{"formula": "BaYbPBr", "sg": "R3m", "case": "(11-20) facet, 4.4 Å film", "xc": "HSEsol", "remark": "4f levels left out", "VBM depth below vacuum [eV]": 3.81}
{"formula": "In3PAs2", "sg": "P3m1", "case": "(11-20) facet, 6.5 Å film", "xc": "PBE", "VBM depth below vacuum [eV]": 5.02}
{"formula": "ordered Ge0.25Si0.75", "sg": "R3m", "case": "(11-20) facet, 3.9 Å film, hydrogen-capped", "xc": "BLYP", "VBM depth below vacuum [eV]": 4.85}
{"formula": "Bi3SbTe6", "sg": "Cm", "case": "sheet, 1 layer", "xc": "r²SCAN+D4", "VBM depth below vacuum [eV]": 5.43}